Simulation summary

Crystal; Symmetry; Case; Functional; Result
GeMoTc2; Fm-3m; at: X; r2SCAN, harmonic; "frequency of the lowest-lying optic mode at the Brillouin-zone centre (r²SCAN, imaginary taken as negative) 136 cm^-1; frequency of the top phonon branch at Γ at the r2SCAN level, ignoring LO-TO splitting 250 cm^-1; lowest cell-doubling phonon frequency (r2SCAN, negative if imaginary) 58 cm^-1; most negative vibrational frequency with the r2SCAN meta-GGA (0 if all frequencies are real) 0 cm^-1; upper limit of the r2SCAN phonon spectrum 274 cm^-1; centre of gravity of the r²SCAN vibrational density of states 169 cm^-1"
Nb3Te4; P63/m; element: Te; r2SCAN+rVV10, harmonic; "frequency of the lowest-lying optic mode at the Brillouin-zone centre (r²SCAN, imaginary taken as negative) 53 cm^-1; frequency of the top phonon branch at Γ at the r2SCAN level, ignoring LO-TO splitting 245 cm^-1; lowest cell-doubling phonon frequency (r2SCAN, negative if imaginary) 26 cm^-1; most negative vibrational frequency with the r2SCAN meta-GGA (0 if all frequencies are real) 0 cm^-1; upper limit of the r2SCAN phonon spectrum 246 cm^-1; centre of gravity of the r²SCAN vibrational density of states 145 cm^-1"
AlAs3K2Zn2; P3m1; -; r2SCAN, harmonic; "frequency of the lowest-lying optic mode at the Brillouin-zone centre (r²SCAN, imaginary taken as negative) 42 cm^-1; frequency of the top phonon branch at Γ at the r2SCAN level, ignoring LO-TO splitting 353 cm^-1; lowest cell-doubling phonon frequency (r2SCAN, negative if imaginary) 25 cm^-1; most negative vibrational frequency with the r2SCAN meta-GGA (0 if all frequencies are real) 0 cm^-1; upper limit of the r2SCAN phonon spectrum 356 cm^-1; centre of gravity of the r²SCAN vibrational density of states 155 cm^-1"
Cu2InZr; Fm-3m; -; r2SCAN, harmonic; "frequency of the lowest-lying optic mode at the Brillouin-zone centre (r²SCAN, imaginary taken as negative) 132 cm^-1; frequency of the top phonon branch at Γ at the r2SCAN level, ignoring LO-TO splitting 192 cm^-1; lowest cell-doubling phonon frequency (r2SCAN, negative if imaginary) 68 cm^-1; largest-magnitude imaginary phonon wavenumber from r2SCAN (written as a negative number, 0 if there is none) 0 cm^-1; upper limit of the r2SCAN phonon spectrum 218 cm^-1; centre of gravity of the r²SCAN vibrational density of states 138 cm^-1"
ClGaS; Pnma; -; r2SCAN+rVV10, harmonic; "frequency of the lowest-lying optic mode at the Brillouin-zone centre (r²SCAN, imaginary taken as negative) -19 cm^-1; frequency of the top phonon branch at Γ at the r2SCAN level, ignoring LO-TO splitting 431 cm^-1; lowest cell-doubling phonon frequency (r2SCAN, negative if imaginary) -14 cm^-1; most negative vibrational frequency with the r2SCAN meta-GGA (0 if all frequencies are real) -19 cm^-1; upper limit of the r2SCAN phonon spectrum 443 cm^-1"
CsCuMgTe2; Cccm; element: Cu; r2SCAN+rVV10, harmonic; "frequency of the lowest-lying optic mode at the Brillouin-zone centre (r²SCAN, imaginary taken as negative) 8 cm^-1; frequency of the top phonon branch at Γ at the r2SCAN level, ignoring LO-TO splitting 315 cm^-1; lowest cell-doubling phonon frequency (r2SCAN, negative if imaginary) -15 cm^-1; most negative vibrational frequency with the r2SCAN meta-GGA (0 if all frequencies are real) -15 cm^-1; upper limit of the r2SCAN phonon spectrum 316 cm^-1"
H3NaO3Zr2; R3m; element: Na; r2SCAN+rVV10, harmonic; "frequency of the lowest-lying optic mode at the Brillouin-zone centre (r²SCAN, imaginary taken as negative) 93 cm^-1; frequency of the top phonon branch at Γ at the r2SCAN level, ignoring LO-TO splitting 1460 cm^-1; lowest cell-doubling phonon frequency (r2SCAN, negative if imaginary) -58 cm^-1; most negative vibrational frequency with the r2SCAN meta-GGA (0 if all frequencies are real) -58 cm^-1; upper limit of the r2SCAN phonon spectrum 1496 cm^-1"
W2Te3O15; R-3c; element: Te; r2SCAN, harmonic; "frequency of the lowest-lying optic mode at the Brillouin-zone centre (r²SCAN, imaginary taken as negative) 70 cm^-1; frequency of the top phonon branch at Γ at the r2SCAN level, ignoring LO-TO splitting 1028 cm^-1; upper limit of the r2SCAN phonon spectrum 1028 cm^-1; centre of gravity of the r²SCAN vibrational density of states 407 cm^-1; high-to-low edge ratio of the lowest-lying vibrational band gap at the r2SCAN level (1 if no gap opens) 1.15; ZPVE (r²SCAN) 75.7 meV atom⁻¹"
AgS2Sc; Fd-3m; -; r2SCAN, harmonic; "frequency of the lowest-lying optic mode at the Brillouin-zone centre (r²SCAN, imaginary taken as negative) 21 cm^-1; frequency of the top phonon branch at Γ at the r2SCAN level, ignoring LO-TO splitting 307 cm^-1; lowest cell-doubling phonon frequency (r2SCAN, negative if imaginary) 24 cm^-1; most negative vibrational frequency with the r2SCAN meta-GGA (0 if all frequencies are real) 0 cm^-1; upper limit of the r2SCAN phonon spectrum 351 cm^-1; centre of gravity of the r²SCAN vibrational density of states 167 cm^-1"
AgLuMgS3; P3m1; -; r2SCAN, harmonic; "frequency of the lowest-lying optic mode at the Brillouin-zone centre (r²SCAN, imaginary taken as negative) 12 cm^-1; frequency of the top phonon branch at Γ at the r2SCAN level, ignoring LO-TO splitting 351 cm^-1; lowest cell-doubling phonon frequency (r2SCAN, negative if imaginary) 7 cm^-1; most negative vibrational frequency with the r2SCAN meta-GGA (0 if all frequencies are real) 0 cm^-1; upper limit of the r2SCAN phonon spectrum 359 cm^-1; centre of gravity of the r²SCAN vibrational density of states 178 cm^-1"
La3Rh4Ge16; I4/mmm; -; r2SCAN, harmonic; "frequency of the lowest-lying optic mode at the Brillouin-zone centre (r²SCAN, imaginary taken as negative) 29 cm^-1; frequency of the top phonon branch at Γ at the r2SCAN level, ignoring LO-TO splitting 267 cm^-1; lowest cell-doubling phonon frequency (r2SCAN, negative if imaginary) 22 cm^-1; most negative vibrational frequency with the r2SCAN meta-GGA (0 if all frequencies are real) 0 cm^-1; upper limit of the r2SCAN phonon spectrum 269 cm^-1; centre of gravity of the r²SCAN vibrational density of states 141 cm^-1"
Li7NiMo2O10; P-1; -; harmonic phonons (r2SCAN, with PBEsol+U's Born charges); "frequency of the lowest-lying optic mode at the Brillouin-zone centre (r²SCAN, imaginary taken as negative) 65 cm^-1; frequency of the top phonon branch at Γ at the r2SCAN level, ignoring LO-TO splitting 815 cm^-1; lowest cell-doubling phonon frequency (r2SCAN, negative if imaginary) 46 cm^-1; most negative vibrational frequency with the r2SCAN meta-GGA (0 if all frequencies are real) 0 cm^-1; upper limit of the r2SCAN phonon spectrum 836 cm^-1; centre of gravity of the r²SCAN vibrational density of states 379 cm^-1"
beryllium chromate; I-4; element: O; r2SCAN, harmonic; "frequency of the lowest-lying optic mode at the Brillouin-zone centre (r²SCAN, imaginary taken as negative) 111 cm^-1; frequency of the top phonon branch at Γ at the r2SCAN level, ignoring LO-TO splitting 997 cm^-1; lowest cell-doubling phonon frequency (r2SCAN, negative if imaginary) 10 cm^-1; most negative vibrational frequency with the r2SCAN meta-GGA (0 if all frequencies are real) 0 cm^-1; upper limit of the r2SCAN phonon spectrum 1067 cm^-1; centre of gravity of the r²SCAN vibrational density of states 490 cm^-1"
Al6B19N5O30; R3m; -; r2SCAN, harmonic; "frequency of the lowest-lying optic mode at the Brillouin-zone centre (r²SCAN, imaginary taken as negative) 106 cm^-1; frequency of the top phonon branch at Γ at the r2SCAN level, ignoring LO-TO splitting 1277 cm^-1; lowest cell-doubling phonon frequency (r2SCAN, negative if imaginary) 54 cm^-1; most negative vibrational frequency with the r2SCAN meta-GGA (0 if all frequencies are real) 0 cm^-1; upper limit of the r2SCAN phonon spectrum 1279 cm^-1; centre of gravity of the r²SCAN vibrational density of states 693 cm^-1"
rhodium ditelluride; Pa-3; element: Te; r2SCAN+rVV10, harmonic; "frequency of the lowest-lying optic mode at the Brillouin-zone centre (r²SCAN, imaginary taken as negative) 68 cm^-1; frequency of the top phonon branch at Γ at the r2SCAN level, ignoring LO-TO splitting 198 cm^-1; lowest cell-doubling phonon frequency (r2SCAN, negative if imaginary) 47 cm^-1; most negative vibrational frequency with the r2SCAN meta-GGA (0 if all frequencies are real) 0 cm^-1; upper limit of the r2SCAN phonon spectrum 198 cm^-1; centre of gravity of the r²SCAN vibrational density of states 133 cm^-1"
AsLi2NaS4; I-42m; element: Na; r2SCAN, harmonic; "frequency of the lowest-lying optic mode at the Brillouin-zone centre (r²SCAN, imaginary taken as negative) 82 cm^-1; frequency of the top phonon branch at Γ at the r2SCAN level, ignoring LO-TO splitting 413 cm^-1; lowest cell-doubling phonon frequency (r2SCAN, negative if imaginary) 29 cm^-1; upper limit of the r2SCAN phonon spectrum 461 cm^-1"